We ran DFT-HSE06 on N2 Si1 Ti4 Zr1 [P-6m2] and found that its calculated bandgap is 0.0 eV.
We ran rev-vdW-DF2 on Mo3Se4Te2 [Cm] (at 4.5 GPa) and found that its calculated bandgap is 0.0 eV.